Simulation summary

compound  system  theory  remark  QTAIM charge of the reacting Ru atom at the transition state [e]  QTAIM charge of the reacting O atom at the transition state [e]  QTAIM charge of the reacting Hf atom at the transition state [e]  QTAIM charge of the reacting Cl atom at the transition state [e]
bare Ru(0001) surface  reaction [C5H7O2]* + HfCp2Cl2 → Cl* + [C5H7O2]Hf(C5H5)2Cl* (HfCp2Cl2 = dichlorobis(cyclopentadienyl)hafnium) at a full inhibitor layer of acetylacetone (enol) (bound by Hacac → C5H7O2* + ½ H2; 2.5 per nm²), slab cell with a surface area of 1.57 nm²  r2SCAN+rVV10  an unconfirmed saddle  0.05  -1.23  2.24  -0.63